Calculated properties

r2SCAN meta-GGA gives the 99Ru Mössbauer spectrum of CeRu2Si2 in I4/mmm, no. 139 a Ru Mössbauer shift δ (w.r.t. Ru metal) of -0.27 mm/s, a quadrupole coupling eQV_zz at the Ru site of 0.36 mm/s, an electric field gradient Vzz at Ru of 4.71 ×10²¹ V/m² and a Ru-site field-gradient asymmetry parameter of 0.00.